Task: estimate the ωB97M-V//ωB97X-D3(BJ) result for the gas-phase dissociative ionization e⁻ + FCO → CO + F⁺ + 2 e⁻ (remark: not checked against measurements).
Answer: Eth (thermochemical, 0 K) 18.90 eV

Q: What does PBE0-D3(BJ)//ωB97X-D3(BJ) give for the gas-phase ion-pair formation e⁻ + Ta(iPr)F4 → Ta(iPr)F3⁺ (rearranged) + F⁻ + e⁻ (remark: not checked against measurements)?
A: The Eth (thermochemical, 0 K) is 9.35 eV.

Q: What does r2SCAN-D4//ωB97X-D3(BJ) give for the gas-phase dissociative ionization e⁻ + SiF2(OSiMe3) → SiF(OSiMe3)⁺ + F + 2 e⁻ (remark: not checked against measurements)?
A: The Eth (thermochemical, 0 K) is 13.59 eV.

Task: estimate the B2GP-PLYP-D3(BJ)//ωB97X-D3(BJ) result for the gas-phase dissociative ionization e⁻ + RuOF2 → RuOF⁺ + F + 2 e⁻ (remark: not checked against measurements).
Answer: Eth (thermochemical, 0 K) 13.21 eV

Q: What does ωB97M-V//ωB97X-D3(BJ) give for the gas-phase dissociative electron attachment e⁻ + SrCp → Sr + Cp⁻ (remark: not checked against measurements)?
A: The Eth (thermochemical, 0 K) is 1.08 eV.

Q: What does ωB97M-V//ωB97X-D3(BJ) give for the gas-phase dissociative ionization e⁻ + Hf(OMe)2 → Hf(OMe)⁺ + OCH3 + 2 e⁻ (remark: not checked against measurements)?
A: The Eth (thermochemical, 0 K) is 11.23 eV.

Task: estimate the CCSD(T)//ωB97X-D3(BJ) result for the formation of the HfF⁺/Cl⁻ ion pair in electron collisions with free HfFCl molecules (remark: not checked against measurements; spin-contaminated).
Answer: Eth (thermochemical, 0 K) 8.67 eV

Task: estimate the B2GP-PLYP-D3(BJ)//ωB97X-D3(BJ) result for dissociative electron capture by gaseous YF3 to give YF2⁻ and atomic fluorine (remark: not checked against measurements).
Answer: Eth (thermochemical, 0 K) 5.46 eV

Q: What does r2SCAN-D4//ωB97X-D3(BJ) give for the gas-phase dissociative electron attachment e⁻ + TaCl3(OEt) → TaCl2(OEt) + Cl⁻ (remark: not checked against measurements)?
A: The Eth (thermochemical, 0 K) is 0.85 eV.

Task: estimate the ωB97M-V//ωB97X-D3(BJ) result for the dissociation of gas-phase HN3 on electron capture into neutral N and a loose fragment complex of overall formula N2H⁻ (parent molecule: hydrazoic acid) (remark: not checked against measurements).
Answer: Eth (thermochemical, 0 K) 3.26 eV

Task: estimate the B2GP-PLYP-D3(BJ)//ωB97X-D3(BJ) result for the gas-phase ion-pair formation e⁻ + SiF3(OiPr) → SiF2(OiPr)⁺ + F⁻ + e⁻ (remark: not checked against measurements).
Answer: Eth (thermochemical, 0 K) 11.15 eV

Task: estimate the PBE0-D3(BJ)//ωB97X-D3(BJ) result for the gas-phase dissociative electron attachment e⁻ + CoH(chd) → Co(chd)⁻ + H (chd: 1,3-cyclohexadiene) (remark: not checked against measurements; a ground state's spin is unsure).
Answer: Eth (thermochemical, 0 K) 2.50 eV